Simulation summary

| Formula | System | Method | Remark | Si–N separation at the saddle point for the bond that forms [angstrom] | H–O separation at the saddle point for the bond that forms [angstrom] | dTS(N–H) of the bond cleaved in the reaction [angstrom] | dTS(Si–O) of the bond cleaved in the reaction [angstrom] | Lower bound on the saddle-point imaginary frequency [cm⁻¹] | Zero-point energy correction to the transition-state energy relative to the separated reactants [eV] |
|---|---|---|---|---|---|---|---|---|---|
| methylated a-SiO2 slab modeling SiOCH, bearing 2.8 Si-CH3 groups and 1.4 OH groups per nm² | reaction C3H9Si* + NH3 → C3H11NSi + H* at a full inhibitor layer of (dimethylamino)trimethylsilane (bound by SiMe3(NMe2) + H* → SiC3H9* + C2H7N; 0.7 per nm²), 1.45 nm² supercell | r2SCAN+rVV10 | one patch of a glass that a learned potential made; the slab may have a lower form | 1.90 | 1.83 | 1.03 | 2.32 | 120 | 0.13 |